Calculated properties

iridium (Ir) in #225, decohesion at a (111) layer of platinum atoms substituting for iridium, 1 Pt per 4 primitive in-plane unit cells (planar density 3.91 × 10¹⁴ cm⁻²), electrically neutral cell, fracture plane between layers initially 2.22 Å apart by r²SCAN+rVV10 on r²SCAN geometries (remark: not checked against measurements) -> change in rigid work of separation per Pt atom relative to the pure crystal -0.56 eV, maximum traction under rigid separation (estimated at the r2SCAN peak-traction opening) 42.0 GPa, peak traction change Δσ_max/σ_max,0 relative to the pure crystal (estimated at the r²SCAN peak opening) -6.9 %